| crystal | case | functional | remark | result |
|---|---|---|---|---|
| bare TiN(100) surface | reaction [C6H5O3P]H* + MoCl5 → [C6H5O3P]MoCl4* + HCl at a full inhibitor layer of phenylphosphonic acid (bound by PhPO3H2 → PC6H6O3* + ½ H2; 4.5 per nm²), less one molecule per cell,, in-plane cell area 1.78 nm² | optB88-vdW//r2SCAN+rVV10 | not checked against measurements | reaction energy from the separated reactants to the adsorbed products 0.20 eV; reaction energy from the separated reactants to the separated products 0.10 eV |
| OH-terminated amorphous HfO₂ (6.7 OH nm⁻²) | reaction O-H* + ZrCp(NMe2)3 → O-Zr(C5H5)(NMe2)2* + HNMe2 (ZrCp(NMe2)3 = (cyclopentadienyl)tris(dimethylamido)zirconium) at a full inhibitor layer of (dimethylamino)trimethylsilane (bound by SiMe3(NMe2) + H* → SiC3H9* + C2H7N; 2.5 per nm²), less one molecule per cell,, 10 Pa gas pressure, 1.19 nm² cell | transition-state theory on optB88-vdW//r2SCAN+rVV10 | not checked against measurements; a higher saddle may lie on the way; an unconfirmed saddle; one patch of a glass that a learned potential made; the separated products may be too high; with estimated vibrations | common logarithm of the net per-site reaction rate in s⁻¹ at 150 °C, competition from other reactions ignored 0.0; common logarithm of the net per-site reaction rate in s⁻¹ at 250 °C, competition from other reactions ignored -0.3; common logarithm of the net per-site reaction rate in s⁻¹ at 350 °C, competition from other reactions ignored -1.2 |
| amorphous Al2O3 with 7.2 OH per nm² | MoCl5 adsorbed on a full inhibitor layer of phenylphosphonic acid (bound by PhPO3H2 + OH* → PC6H6O3* + H2O; 3.6 per nm²), 1.11 nm² cell | transition-state theory on HSE06-D3(BJ)//r2SCAN+rVV10 | not checked against measurements; one patch of a glass that a learned potential made; the slab has a lower form; with estimated vibrations | activation energy for molecular desorption from the Arrhenius equation at 400 °C 0.96 eV; log10 k_des (k_des in s⁻¹) for desorption of the intact molecule at 250 °C 7.3; log10 k_des (k_des in s⁻¹) for desorption of the intact molecule at 400 °C 9.4; log10 k_des (k_des in s⁻¹) for desorption of the intact molecule at 550 °C 10.7 |
| Si₀.₅Ge₀.₅(100) terminated with OH on the Si atom and H on the Ge atom of every dimer, on alternate sides of the row | reaction MoF6 → MoF6* (in which the surface's Si-Ge bond parts), 10 Pa gas pressure, 1.22 nm² cell | transition-state theory on rev-vdW-DF2//r2SCAN+rVV10 | this method missed its lab check on sticking probabilities; a spin crossing wasn't calculated; an electron probably moves on adsorption; its electronic state is in doubt; one random arrangement of the alloy; the path was followed in a higher electronic state; with estimated vibrations | Arrhenius activation energy Ea with the adsorbed state as initial state, T = 250 °C 0.76 eV; decadic logarithm of the rate coefficient in s⁻¹ for reaction out of the adsorbed state at 250 °C 5.0 |
| Mo(110) surface covered by half a monolayer of oxygen on triply coordinated sites in a (2×1) pattern | reaction Ru(EtCp)2 → C14H17Ru* + H* (by C-H scission, with the H going to the surface's O; Ru(EtCp)2 = bis(ethylcyclopentadienyl)ruthenium), 10 Pa gas pressure, 1.12 nm² cell | transition-state theory on r2SCAN+rVV10 | this method missed its lab check on sticking probabilities; crowded by its periodic images; with estimated vibrations | log10 of the pre-exponential factor for the reaction from the adsorbed state in s⁻¹ at 250 °C 12.6; decadic logarithm of the rate coefficient in s⁻¹ for reaction out of the adsorbed state at 250 °C 8.1 |
| bare C54-TiSi2(001) | reaction C5H13O2Si* + H2O → C5H14O3Si + H* at a full inhibitor layer of trimethoxy(propyl)silane (bound by Si(nPr)(OMe)3 → SiC5H13O2* + CH3O*; 1.3 per nm²), 1.57 nm² cell, gas at 10 Pa | transition-state theory on optB88-vdW//r2SCAN+rVV10 | r2SCAN+rVV10 missed its lab check on layers' densities and losses; a higher saddle may lie on the way; other bonds change too; the slab has a lower form; with estimated vibrations | common logarithm of the net per-site reaction rate in s⁻¹ at 150 °C, competition from other reactions ignored -1.5; common logarithm of the net per-site reaction rate in s⁻¹ at 250 °C, competition from other reactions ignored 0.4; common logarithm of the net per-site reaction rate in s⁻¹ at 350 °C, competition from other reactions ignored 1.2; common logarithm of the net per-site reaction rate in s⁻¹ at 450 °C, competition from other reactions ignored 1.4 |
| bare (0001) face of ruthenium | bis(ethylcyclopentadienyl)ruthenium adsorbed on a full inhibitor layer of benzenethiol (bound by PhSH → C6H5S* + ½ H2; 1.9 per nm²), in-plane cell area 1.57 nm² | r2SCAN+rVV10 | not checked against measurements | molecular E_ads, negative for exothermic adsorption -0.81 eV |
| Cu2O(100) with 5.6 bridging OH per nm² (a model of copper's native oxide), carrying the product of CoCp(CO)2 → C7H4CoO2* + H* (by C-H scission) | H2 adsorbed, in-plane cell area 1.43 nm² | r2SCAN+rVV10 | the precursor's own reaction is doubtful | d(H_ads–O_surf), shortest 2.54 Å; net Bader charge on the adsorbed molecule 0.00 e |
| Si(100)-(2×1) surface with one OH and one H per dimer and all OH groups aligned on one side of the row | reaction O-H* + MoOCl4 → O-MoOCl3* + HCl, in-plane cell area 1.18 nm² | r2SCAN+rVV10 | not checked against measurements; other bonds change too | reaction energy from the separated reactants to the adsorbed products -2.53 eV; reaction energy from the separated reactants to the separated products -2.24 eV; desorption energy of the gaseous by-product 0.29 eV |
| β-Si3N4(0001) with 6.0 OH and 6.0 NH per nm², carrying the product of O-H* + Ru(PhEt)(Et-chd) → O-Ru(PhEt)(Et-chd·H)* | reaction Ru(PhEt)(Et-chd·H)* + H2 → RuH(PhEt)(Et-chd·H)* + H* (with that H on an atom that held the fragment), in-plane cell area 1.50 nm² | r2SCAN+rVV10 | the slab has a lower form | net Bader charge of the reacting O atom at the TS -1.56 e; net Bader charge of the reacting Ru atom at the TS 0.86 e |
| bare (110) face of tungsten | reaction HfCp2Cl2 → Hf(C5H5)2Cl* + Cl* (HfCp2Cl2 = dichlorobis(cyclopentadienyl)hafnium) at a full inhibitor layer of butanethiol (bound by BuSH → C4H9S* + ½ H2; 6.1 per nm²), less one molecule per cell,, in-plane cell area 1.48 nm² | r2SCAN+rVV10 | not checked against measurements; from a constrained structure, not a true saddle; its electronic state is in doubt; the reference layer relaxed to a lower form | energy of the transition state with respect to the separated reactants 1.04 eV; ETS − EIS, with the adsorbed state as initial state (IS) 1.67 eV |
| amorphous MoO3 with 4.1 OH per nm² (a model of molybdenum's native oxide), carrying the product of Mo(MeCp)(CO)2(NO) → Mo(MeCp)(CO)(NO)* + CO | reaction Mo(MeCp)(CO)(NO)* + H2 → MoH(MeCp)(CO)(NO)* + H* (with that H on an atom that held the fragment, with further changes of bonds), in-plane cell area 1.46 nm² | r2SCAN+rVV10 | one patch of a glass that a learned potential made; the precursor's own reaction is doubtful | net Bader charge of the reacting O atom at the TS -0.97 e; net Bader charge of the reacting Mo atom at the TS 1.76 e |